Simulation summary

r2SCAN+rVV10 gives an N atom (bonded to 2 H and C, and to Al of the surface) of intact adsorbed EtNH2 on a-Al$_{2}$O$_{3}$ (7.2 OH/nm²) (coverage 0.90 per nm²) (remark: one small patch, and a learned potential made the glass; the surface is metastable, as it has a lower form) an internuclear distance of the nitrogen-hydrogen bond of 1.02 Å, an internuclear distance of the nitrogen-carbon bond of 1.49 Å, an adsorbate–surface N–Al bond length of 2.03 Å and a height h above the top non-H atom of the adsorbate-free slab of 0.0 Å.